Simulation summary

Task: estimate the PET-OMat-S+D3(BJ) (machine-learned potential) result for Ba2SH2 [I4/mmm].
Answer: volume 22.5 Å³/atom

Q: What does DFT (PBEsol) give for Ti2VSi3 [Amm2] (under an applied pressure of 4 GPa) (remark: without LO-TO splitting)?
A: The top optical phonon is 425 cm-1.

Q: What does DFT (r2SCAN) give for SrMg3Ag2 [P6/mmm]?
A: The volume is 24.2 Å³/atom.

Q: What does DFT (r2SCAN) give for ordered Mg0.5Hg0.5S [R-3m] (biaxially strained by +0.5% in the (0001) plane)?
A: The energy relative to the unstrained cell is 0.286 meV/atom and the mean in-plane stress, positive in tension is 0.375 GPa.